DFT results

At the harmonic transition-state theory on r²SCAN+rVV10//rev-vdW-DF2 level, the elementary step SiH$_4$* → SiH$_3$* + H* on tetragonal WSi$_2$(112) (Si termination) with N(CH$_3$)$_2$ pre-adsorbed at 4.0 per nm² (1.24 nm² cell) (remark: the same calculation in rev-vdW-DF2 missed its lab check on clean surfaces' barriers) shows a log10 k$_{fwd}$ (s⁻¹) at 200 °C of 4.0, a log10 k$_{fwd}$ (s⁻¹) at 300 °C of 5.2, a log10 k$_{fwd}$ (s⁻¹) at 400 °C of 6.0, a log10 of the site-normalized backward rate constant in s⁻¹ at unit coverages, 300 °C of 0.6 and a base-10 logarithm of the reaction probability per incident gas molecule at 300 °C, if not blocked by the layer of -6.7.
At the ωB97X-D3(BJ) level, the gas-phase ligand exchange SiH2I2 + Al(N(CH3)2)3 → SiHI2N(CH3)2 + AlH(N(CH3)2)2 shows a d(Si–N) of the new bond in the first product of 1.70 Å, a Mayer bond order between the newly bonded Si and N atoms in the first product of 1.25, a q$_{Hirshfeld}$(Si) in product 1 of 0.29 e, an Al-H distance (new bond, second product) of 1.58 Å, a Mayer bond order between the newly bonded Al and H atoms in the second product of 0.98 and a Hirshfeld charge at the Al center of the second product of 0.53 e.
According to rev-vdW-DF2, the elementary step CF$_2$CCHC(CF$_2$)O* → CFCCHC(CF$_2$)O* + F* on the Al/Cu-terminated θ-CuAl$_2$(101) surface (remark: this method missed its lab check) has an activation energy (E$_a$) relative to the adsorbed reactant state of 0.41 eV.
At the HSE06 level, the complex formed by N on the B site and B on the N site in hexagonal boron nitride (at the measured lattice, charge -1, spin 1/2, about C1 symmetry, nucleus: B with 3 N at 1.46 to 1.49 Å, 4.88 Å from the atom with the most spin) (remark: this charge is never the stable one; in a test radical the isotropic part was over 25% off the all-electron value) shows a boron-11 hyperfine tensor eigenvalue closest to zero of 0.78 MHz, a principal ¹¹B hyperfine coupling constant with the second-largest absolute value of 1.48 MHz, a largest-magnitude principal value of the ¹¹B hyperfine tensor of 7.53 MHz and a core spin-polarisation contribution to the ¹¹B Fermi contact term of -3.46 MHz.